First-principles data

At the r2SCAN+rVV10 level, acetylacetone (enol) adsorbed on dried amorphous SiO2, with strained, exposed Si and 1.4 free OH per nm² (coverage 0.69 per nm², intact) (remark: this method missed its lab check; one small patch, and a learned potential made the glass; the surface is metastable, as it has a lower form; at best metastable, as a reacted form is lower in r2SCAN+rVV10) shows an adsorption energy (negative if bound) of -1.80 eV.